Ni2HfAl (P63/mmc) was studied in r²SCAN, where its mean Bader charge on nickel atoms equals -1.66 e, its mean Bader charge on hafnium atoms equals 1.67 e and its mean Bader charge on aluminum atoms equals 1.65 e.
SrCaAgZn (No. 38) was studied in r²SCAN, where its principal component of the electric field gradient at the strontium site equals -1.17 ×10²¹ V/m², its η of the EFG at Sr equals 0.07, its absolute value of the nuclear quadrupole coupling constant of strontium equals 8.62 MHz, its highest-frequency Sr NQR line equals 1.44 MHz, its principal component of the electric field gradient at the calcium site equals 0.98 ×10²¹ V/m² and its η of the EFG at Ca equals 0.76.
Within r²SCAN, RuRhPt2 (No. 99) is found to have an absorption cross section per unit volume of a small sphere in water from 400 to 700 nm of 7.3 μm²/μm³ and an absorption cross section per unit volume of a small sphere in water from 700 to 1350 nm of 1.4 μm²/μm³.
Within r²SCAN, ScMg3Cu4 (No. 123) is found to have an absorption cross section per unit volume of a small sphere in water from 400 to 700 nm of 22 μm²/μm³ and an absorption cross section per unit volume of a small sphere in water from 700 to 1350 nm of 3.8 μm²/μm³.
Within r2SCAN shifted to the HSE06 gap, FrRb4Au5 (No. 123) is found to have a static refractive index n(0) of 2.52, a clamped-ion dielectric permittivity ε(∞) of 6.34, a RI at 589 nm of 3.17, a static electronic birefringence of 0.035, a 589 nm birefringence of 0.148 and a direct absorption edge (α = 1 μm⁻¹) of 1.84 eV.
Ba2CuAu3Al4 (P-4m2) was studied in r²SCAN, where its principal component of the electric field gradient at the barium site equals 2.37 ×10²¹ V/m², its η of the EFG at Ba equals 0.08, its absolute value of the nuclear quadrupole coupling constant of barium equals 13.5 MHz, its highest-frequency Ba NQR line equals 6.77 MHz, its principal component of the electric field gradient at the copper site equals 2.39 ×10²¹ V/m² and its η of the EFG at Cu equals 0.00.
Tl2GaVCl6 (No. 2) was studied in r2SCAN+U+rVV10, where its ΔEf equals -1.21 eV atom⁻¹.
Within r²SCAN, Gd8Rh5C12 (No. 12) is found to have a net spin moment of 0.00 μB/atom.